amorphous InGaZnO4, O atom (bonded to 2 Ga and 1 Zn; 3.50 Å from the defect) at an O vacancy holding one H (charge +1; as H on metal; the missing O was bonded to 1 In and 3 Zn; nearest metals Zn at 1.8 Å, Zn at 2.0 Å, In at 2.2 Å, Zn at 2.6 Å and Ga at 3.3 Å) by LAK on r²SCAN geometries (remark: such values missed their lab check; a learned potential made the glass) -> ¹⁷O quadrupolar coupling constant C_Q 4.92 MHz